Ga2Pt4FeMn in P4/mmm, tetragonal | LDA | formation energy per atom -0.4 eV atom⁻¹
SnCoIrCu in F-43m, cubic | LDA | calculated electronic band gap 0.0 eV
CaBrCl in Cmmm, orthorhombic | PBEsol+SOC | calculated lowest direct band-gap energy E_dir 4.652 eV
Ti2VSi3 in Amm2, +1% biaxial strain in the (010) plane | LAK | calculated electronic band gap 0.0 eV
MoBaSe3 in P63/mmc, hexagonal, 4 GPa | r²SCAN | volume per atom 24 Å3/atom
Rb2SI4 in I4/mmm, tetragonal | r²SCAN | volume per atom 47 Å3/atom
Co2VTa3 in Fmm2, orthorhombic | PET-OMat-S (machine-learned potential) | formation energy per atom -0.2 eV atom⁻¹
AuCa2O2I in R-3m, rhombohedral | TASK | strong-absorption onset (α = 10 μm⁻¹) 4.549 eV | reflectivity R(λ = 589 nm) 11.08 % | RI at 589 nm 1.998 | optical constant k at λ = 589 nm 0.000 | RI at 193 nm 2.519 | optical constant k at λ = 193 nm 0.884